crystal, symmetry, functional, result
Mg2Co2Ge, P4/mbm, r²SCAN, average QTAIM atomic volume of Mg 6.1 Å^3; average QTAIM atomic volume of Co 20.4 Å^3; average QTAIM atomic volume of Ge 22.3 Å^3
ZrTiMo, Imma, r²SCAN, average QTAIM atomic volume of Zr 17.4 Å^3; average QTAIM atomic volume of Ti 13.6 Å^3; average QTAIM atomic volume of Mo 24.4 Å^3
KPbB5O9, P21/c, r²SCAN, average QTAIM atomic volume of K 18.6 Å^3; average QTAIM atomic volume of Pb 23.9 Å^3; average QTAIM atomic volume of B 1.4 Å^3; average QTAIM atomic volume of O 15.2 Å^3
NiAs-type CrSb, -, r²SCAN, average QTAIM atomic volume of Cr 13.0 Å^3; average QTAIM atomic volume of Sb 28.7 Å^3
KIr2As2, I4/mmm, r²SCAN, average QTAIM atomic volume of K 20.5 Å^3; average QTAIM atomic volume of Ir 20.6 Å^3; average QTAIM atomic volume of As 23.2 Å^3
YNi2Ga2, I4/mmm, r²SCAN, average QTAIM atomic volume of Y 15.3 Å^3; average QTAIM atomic volume of Ni 16.6 Å^3; average QTAIM atomic volume of Ga 15.8 Å^3
SnSb3Te6, Cm, r2SCAN+rVV10, average QTAIM atomic volume of Sn 23.9 Å^3; average QTAIM atomic volume of Sb 25.5 Å^3; average QTAIM atomic volume of Te 37.4 Å^3
Y2Pd3Al9, C2/c, r²SCAN, average QTAIM atomic volume of Y 16.0 Å^3; average QTAIM atomic volume of Pd 31.1 Å^3; average QTAIM atomic volume of Al 12.5 Å^3